First-principles data

According to optB88-vdW//rev-vdW-DF2, dissociation of adsorbed CH3NH2 into CH3NH* and H* on Al-terminated ZrAl3(110) (D0₂₃ structure) (remark: the same calculation in rev-vdW-DF2 missed its lab check; a stray imaginary mode, so a lower structure may lie near) has an activation energy from the adsorbed reactant of 1.06 eV and an E_TS relative to the gas-phase reactant of -0.10 eV.
According to HISS, Ni on Sn's site in rutile SnO2 in P42/mnm (net spin 0 μB at charge 0 and 1 μB at charge -1, in a metastable form at charge -1) (remark: a lower electronic state was found; such values missed their lab check) has a vertical transition energy for radiative electron capture, initial charge state 0 of 1.48 eV, a vertical optical ionization energy, electron to the conduction band, initial charge state -1 of 3.51 eV, an E_em for hole capture at q = -1 (vertical, if radiative) of 0.54 eV and a vertical valence-band-to-defect transition energy, initial charge 0 of 2.57 eV.
At the HSE06 on r2SCAN geometries level, a Zn atom (bonded to 4 O; 3.34 Å from the defect) at an O vacancy holding two H (charge 0; as two H on metals; the missing O was bonded to 1 Ga and 3 Zn; nearest metals Ga at 1.8 Å, Zn at 2.0 Å, Zn at 2.7 Å, Zn at 2.8 Å and Zn at 3.1 Å) in amorphous gallium-zinc oxide (1:5 Ga:Zn) (remark: such values missed their lab check; a learned potential made the glass) shows a nuclear quadrupole coupling constant C_Q of ⁶⁷Zn of 14.3 MHz.
According to PBEsol on r2SCAN geometries, interstitial Mn in amorphous HfO2 (mean over cells' lowest sites) (remark: not checked against measurements; a learned potential made the glass; this method may prefer other sites) has a (4+/3+) defect level above the top of the valence band of 0.77 eV and a (3+/2+) defect level above the top of the valence band of 1.61 eV.
According to PBEsol ΔSCF on r2SCAN geometries, Li incorporated on the Mg sublattice in B1 magnesia (charge -1, atom: Mg with 6 O at 2.04 to 2.11 Å, 4.2 Å from the defect) (remark: such values missed their lab check, which had only other elements; the frozen core may make Mg's shifts 10 to 20% too large) has a Mg 2p BE shift vs. pristine crystal of -0.45 eV.
According to r2SCAN on HSE06 geometries, the La-Y pair (La_Hf–Y_Hf) in ordered Hf0.5Zr0.5O2 in Pc (polar orthorhombic phase, Hf and Zr in alternate (001) planes, charge -1, spin 1/2, about C1 symmetry, nucleus: O with 1 O at 2.13 Å, 1 Hf at 2.19 Å, 2 Zr at 2.19 to 2.28 Å and 1 Y at 2.38 Å, 2.13 Å from the atom with the most spin) (remark: this charge is never the stable one; in a test radical the isotropic part was over 25% off the all-electron value) has a ¹⁷O Fermi contact term of -81.9 MHz and a ¹⁷O anisotropic hfi parameter (A∥ − a)/2 of -59.8 MHz.
According to r2SCAN+rVV10, a substrate-free HfO2 film with a thickness of 6 cation layers, cut parallel to the (010) plane of the polar Pca21 crystal (polar axis c, 2×1 cell, bare, doped with 2 Y for Hf and 1 O vacancy per 53 Å² cell, dopants in the outermost cation layer at the face with the higher vacuum level before doping) (remark: not checked against measurements; the k-mesh can miss a band edge) has a vacuum level minus VBM at the face whose vacuum level was higher before doping of 6.35 eV, an ionization potential, face with the lower vacuum level before doping of 8.12 eV, a χ, face with the higher vacuum level pre-doping of 2.60 eV, an electron affinity at the face with the lower vacuum level before doping of 4.37 eV and a theoretical electronic band gap (counting any surface states) of 3.75 eV.
At the optB88-vdW//rev-vdW-DF2 level, the reaction Pt(MeCp)(CH3)3* + H* → Pt(CH3)3* + MeCpH* on Pt(111) (MeCpH: 1-methylcyclopentadiene) (remark: the same calculation in rev-vdW-DF2 missed its lab check; only an estimate, as no saddle converged) shows an activation barrier from reactants adsorbed at infinite separation of 0.80 eV.
At the RPBE//r2SCAN+rVV10 level, Br-adsorbed GaAs(110) (θ = 5.9 Br/nm², initially adsorbate-free surface) (1.35 nm² cell) (remark: a rebuilt layer, which a real surface needn't reach; r2SCAN+rVV10 missed its lab check on level shifts) shows a modification-induced vacuum level shift, measured against the potential deep inside the slab of 1.12 eV.
According to HSE06 on r2SCAN geometries, an O atom (bonded to 3 In; 3.01 Å from the defect) at interstitial H (charge -1; as a hydroxyl; nearest metals In at 2.7 Å, In at 2.8 Å, In at 2.8 Å, In at 3.0 Å and In at 3.0 Å) in amorphous In-Ga-Zn-O (In:Ga:Zn = 10:1:1) (remark: such values missed their lab check; a learned potential made the glass; metals trap two of the electrons, and in HSE06 such forms are almost never as stable as charge +1; includes a lasting rearrangement of the glass) has a ¹⁷O QCC (C_Q) of 5.11 MHz.
At the rev-vdW-DF2 level, an ordered monolayer of the phosphonic acid C2H7O3P (R-PO(OH)2 → RPO3H* + H*, R = ethyl, H* on a surface anion) on clean wurtzite ZnO(10-10) (3.98 molecules per nm², 2 per cell) (remark: not checked against measurements; a proton has passed between the heads, so the equation gives their average form) shows a SAM formation energy per molecule vs the unfunctionalized surface and gas-phase precursor (negative if exothermic) of -3.02 eV and an area-normalised energy of reaction between the uncoated substrate and the vapour (negative when exothermic) of -12.0 eV/nm².
According to RPBE, a single manganese adatom at an A-type step, with its square microfacet, on Ir(111) has a ΔE(terrace → step foot) of -0.977 eV.
At the PBE0-D3(BJ)/SMD//B3LYP-D4 level, the aqueous reaction HF + Si(OH)2(OSiH3)(CH2CH2CH2NH2) → SiF(OH)2(CH2CH2CH2NH2) + SiH3(OH) (undissociated molecules at 1 mol/L in pure water, no explicit solvent) (remark: checked against only a few measurements; the continuum hydrates HF too weakly) shows a free-energy change ΔG from reactants to products at 25 °C of -32.6 kJ/mol.
According to LAK on r2SCAN geometries, an O atom (bonded to 1 In and 2 Ga; 2.96 Å from the defect) at an O vacancy holding one H (charge -1; as H on metal; the missing O was bonded to 3 Ga; nearest metals Ga at 1.6 Å, Ga at 2.1 Å, Ga at 2.9 Å, In at 3.1 Å and In at 3.4 Å) in amorphous In-Ga oxide (In:Ga = 1:2) (remark: such values missed their lab check; a learned potential made the glass; metals trap two of the electrons, and in HSE06 such forms are almost never as stable as charge +1; includes a lasting rearrangement of the glass; the sign means little, as η is near 1) has a ¹⁷O QCC (C_Q) of -3.22 MHz.
At the r2SCAN + defect scattering theory level, the N-vacancy pair (N_i–V_W) in Al5W in P6322 (remark: not checked against measurements; only the initial slope, as a whole at.% may add far less) shows an average residual resistivity per at.% over crystal directions, dilute limit of 109 μΩ cm per at.%, a dilute-limit defect resistivity per at.% for current along a of 93.6 μΩ cm per at.% and a c-axis residual resistivity per atomic percent in the dilute limit of 140 μΩ cm per at.%.
At the rev-vdW-DF2 level, the reaction cod* → cyclo[CCH2CH2CHCHCH2CH2CH]* + H* on Al/Cu-terminated θ-CuAl2(101) (cod: 1,5-cyclooctadiene) (remark: not checked against measurements) shows an energy of reaction with all species adsorbed separately of -0.10 eV.